Calculated properties

Task: estimate the one-shot HSE06 on r2SCAN+rVV10 orbitals and geometries result for a T-phase (P42/nmc) HfO2 (101) film with 6 layers of metal ions and vacuum on both sides (indexed on a 3.6 × 3.6 × 5.2 Å cell, 1×2 cell, bare, doped with 2 La for Hf and 1 O vacancy per 89 Å² cell, dopants in the outermost cation layer) (remark: not checked against measurements; the doped film is only metastable).
Answer: La dopant formation energy with hexagonal La2O3 as source and monoclinic HfO2 as sink -1.806 eV per La

Q: What does one-shot HSE06 on r2SCAN+rVV10 orbitals and geometries give for an unsupported 6-cation-layer Hf0.5Zr0.5O2 (-111) slab cleaved from the monoclinic P21/c phase (Hf and Zr in alternate planes, bare, doped with 1 La for Hf and 1 interstitial H per 44 Å² cell, dopants in the outermost cation layer) (remark: not checked against measurements)?
A: The dopant formation energy with H2O and hexagonal La2O3 as sources and monoclinic HfO2 as sink is -1.762 eV per La.

Task: estimate the r2SCAN on r2SCAN+rVV10 geometries result for a free-standing (100) slab of polar orthorhombic (Pca21) ZrO2 with 6 cation layers (polar axis c, 1×2 cell, bare, doped with 1 La for Zr and 1 interstitial H per 51 Å² cell, dopants in the middle layers) (remark: not checked against measurements).
Answer: dopant formation energy with H2O and hexagonal La2O3 as sources and monoclinic ZrO2 as sink 0.580 eV per La and unsigned change in vacuum-level step relative to the undoped film 0.15 eV